r²SCAN+U gives NaLi2MnAl3O7 (space group R3m) a largest local moment of 3.71 Bohr magnetons, a magnetization of 0.00 T and a FM stabilisation energy against the most favourable competing order of -411 meV per magnetic atom.

HSE06+D3 predicts that Ni2O(SO4)2·9H2O (space group P1, No. 1) (remark: the magnetic order is undecided) has a largest local moment of 1.75 Bohr magnetons, a magnetization of 0.14 T and a FM stabilisation energy against the most favourable competing order of 0.0 meV per magnetic atom.